Si (Fd-3m), cleavage through a sheet of Ge on Si sites in the (100) plane, 1.69 Ge per nm² or 1 per 4 primitive cells of the plane, neutral cell, cut between atomic planes 1.36 Å apart by PBEsol on rescaled r²SCAN geometries (remark: not checked against measurements; may be of another magnetic state) => change in relaxed cleavage energy per germanium atom (energy of segregation from the crystal to the cleaved surface, negative means embrittlement) -0.35 eV, relaxed (W_sep − W_sep,pure)/W_sep,pure -3.5 %, ideal work of separation to form two relaxed surfaces 2.58 J m-2